Simulation summary

We ran GGA-PBEsol on Pb5InTe4 (I4/mmm) and found that its formation energy per atom is -0.21 eV atom⁻¹.